DFT results

Calculations on the recoil ejection of OSiF3 from the surface of α-cristobalite SiO2(101) with 4.9 F per nm², then modified (O replaced by 2 F: 3.7 per nm²) (OSiF3 launched as a whole with 13.1 eV along the outward normal, its O having 1 bond to surface Si and lying 2.54 Å below the outermost atom, 1.63 nm² surface cell, T = 0 K, single trajectory) with r²SCAN molecular dynamics yield an Ek of OSiF3 normal to the surface (t = 134.38 fs) of 1.59 eV.